First-principles data

AgSnSbSe3 (P21/m) by r2SCAN+rVV10 → elastic tensor component C11 34.6 GPa, elastic tensor component C12 31.4 GPa, elastic tensor component C13 18.7 GPa, elastic tensor component C22 87.1 GPa, elastic tensor component C23 22.4 GPa, elastic tensor component C33 54.2 GPa
intermetallic Pd2Au2Zn3 (C2/m) by r²SCAN → elastic tensor component C44 75.8 GPa, elastic tensor component C55 26.4 GPa, elastic tensor component C66 55.0 GPa, elastic tensor component C15 -13.1 GPa, elastic tensor component C25 -17.7 GPa, elastic tensor component C35 4.8 GPa
intermetallic BaIn4Sn2 (P42/mnm) by r²SCAN → elastic tensor component C11 37.6 GPa, elastic tensor component C12 35.7 GPa, elastic tensor component C13 38.5 GPa, elastic tensor component C33 48.5 GPa, elastic tensor component C44 15.1 GPa, elastic tensor component C66 14.7 GPa
Rb2CeMnO4 (P2/m) by r2SCAN+U → elastic tensor component C44 32.3 GPa, elastic tensor component C55 30.2 GPa, elastic tensor component C66 29.9 GPa, elastic tensor component C15 -5.8 GPa, elastic tensor component C25 -2.8 GPa, elastic tensor component C35 -3.2 GPa
zirconium vanadium oxide ZrV3O9 (Cc) by r2SCAN+U → elastic tensor component C46 0.7 GPa
Ni6Zn2B (Fm-3m) by r²SCAN → elastic tensor component C11 260 GPa, elastic tensor component C12 166 GPa, elastic tensor component C44 78.6 GPa
intermetallic Ba3Rh2Au2 (C2/m) by r²SCAN → elastic tensor component C11 64.1 GPa, elastic tensor component C12 27.9 GPa, elastic tensor component C13 27.2 GPa, elastic tensor component C22 83.1 GPa, elastic tensor component C23 33.0 GPa, elastic tensor component C33 58.5 GPa
Y3Mg3IrCuAu (P-6) by r²SCAN → elastic tensor component C11 100 GPa, elastic tensor component C12 52.6 GPa, elastic tensor component C13 68.0 GPa, elastic tensor component C33 100 GPa, elastic tensor component C44 33.6 GPa
CuHfNS (R-3m) by r²SCAN → elastic tensor component C11 240 GPa, elastic tensor component C12 141 GPa, elastic tensor component C13 96.4 GPa, elastic tensor component C33 234 GPa, elastic tensor component C44 70.6 GPa, elastic tensor component C14 -11.3 GPa
zirconium gallium carbide Zr4GaC2 (Cmcm) by r²SCAN → elastic tensor component C44 88.0 GPa, elastic tensor component C55 117 GPa, elastic tensor component C66 141 GPa
iron niobium silicide Fe2NbSi (Fm-3m) by r²SCAN → elastic tensor component C11 325 GPa, elastic tensor component C12 133 GPa, elastic tensor component C44 112 GPa
yttrium aluminum silicide YAlSi (Cmcm) by r²SCAN → elastic tensor component C44 62.1 GPa, elastic tensor component C55 53.1 GPa, elastic tensor component C66 92.1 GPa
intermetallic La9InSn2 (P4/mmm) by r²SCAN → elastic tensor component C11 64.0 GPa, elastic tensor component C12 27.3 GPa, elastic tensor component C13 27.3 GPa, elastic tensor component C33 63.2 GPa, elastic tensor component C44 30.2 GPa, elastic tensor component C66 29.4 GPa
copper cadmium aluminum telluride CuCdAlTe3 (Cm) by r2SCAN+rVV10 → elastic tensor component C46 -5.9 GPa
TiNb4Mo3 (Pmmm) by r²SCAN → elastic tensor component C11 325 GPa, elastic tensor component C12 136 GPa, elastic tensor component C13 143 GPa, elastic tensor component C22 276 GPa, elastic tensor component C23 182 GPa, elastic tensor component C33 274 GPa
iron iridium arsenide FeIrAs4 (P2/m) by r²SCAN → elastic tensor component C11 308 GPa, elastic tensor component C12 122 GPa, elastic tensor component C13 78.8 GPa, elastic tensor component C22 188 GPa, elastic tensor component C23 50.6 GPa, elastic tensor component C33 379 GPa
YAg2SbSe4 (P2/m) by r²SCAN → elastic tensor component C46 -3.0 GPa
Mg2TaPt9 (P4/mmm) by r²SCAN → elastic tensor component C11 329 GPa, elastic tensor component C12 175 GPa, elastic tensor component C13 176 GPa, elastic tensor component C33 319 GPa, elastic tensor component C44 120 GPa, elastic tensor component C66 123 GPa
BaSiAs3 (P1) by r2SCAN+rVV10 → elastic tensor component C45 -0.9 GPa, elastic tensor component C46 -0.5 GPa, elastic tensor component C56 -0.5 GPa
cesium praseodymium molybdenum oxide CsPrMo2O8 (Pccm) by r²SCAN (remark: elastically unstable) → elastic tensor component C44 -1.1 GPa, elastic tensor component C55 30.4 GPa, elastic tensor component C66 12.6 GPa
CrPS4 (P-1) by r2SCAN+rVV10 → elastic tensor component C44 9.6 GPa, elastic tensor component C55 9.2 GPa, elastic tensor component C66 7.7 GPa, elastic tensor component C14 -0.1 GPa, elastic tensor component C15 -4.3 GPa, elastic tensor component C16 3.9 GPa
calcium platinum silicide Ca2PtSi3 (Fmmm) by r²SCAN → elastic tensor component C44 36.3 GPa, elastic tensor component C55 67.9 GPa, elastic tensor component C66 36.2 GPa
PtSi3P2 (P1) by r²SCAN → elastic tensor component C24 -30.5 GPa, elastic tensor component C25 -27.1 GPa, elastic tensor component C26 13.6 GPa, elastic tensor component C34 18.0 GPa, elastic tensor component C35 16.8 GPa, elastic tensor component C36 -8.3 GPa
intermetallic La4Ni2Ag3 (P2/m) by r²SCAN → elastic tensor component C46 -3.1 GPa
In11Sb3O24 (P1) by r²SCAN → elastic tensor component C45 3.1 GPa, elastic tensor component C46 1.1 GPa, elastic tensor component C56 8.7 GPa
intermetallic RhCuZn6 (Pmm2) by r²SCAN → elastic tensor component C11 237 GPa, elastic tensor component C12 86.3 GPa, elastic tensor component C13 85.9 GPa, elastic tensor component C22 220 GPa, elastic tensor component C23 87.2 GPa, elastic tensor component C33 196 GPa
LiAgF4 (C2/c) by r²SCAN → elastic tensor component C46 -0.4 GPa
zirconium tantalum nitride ZrTa3N6 (P21/m) by r²SCAN → elastic tensor component C46 2.1 GPa
Er10Ru10C19 (Cm) by r²SCAN → elastic tensor component C46 0.0 GPa
Mg2VN3 (Cmc21) by r²SCAN → elastic tensor component C11 249 GPa, elastic tensor component C12 102 GPa, elastic tensor component C13 105 GPa, elastic tensor component C22 246 GPa, elastic tensor component C23 120 GPa, elastic tensor component C33 137 GPa
Cu2AlBSe4 (I-4) by r²SCAN → elastic tensor component C11 117 GPa, elastic tensor component C12 61.9 GPa, elastic tensor component C13 67.0 GPa, elastic tensor component C33 121 GPa, elastic tensor component C44 52.7 GPa, elastic tensor component C66 52.9 GPa
barium ruthenium rhodium germanide BaRuRhGe2 (I-4m2) by r²SCAN → elastic tensor component C11 166 GPa, elastic tensor component C12 67.0 GPa, elastic tensor component C13 42.0 GPa, elastic tensor component C33 69.1 GPa, elastic tensor component C44 50.7 GPa, elastic tensor component C66 74.0 GPa